HISS gives rhombohedral Na4CdAs2 (space group R-3m, no. 166) a calculated bandgap energy of 1.29 eV.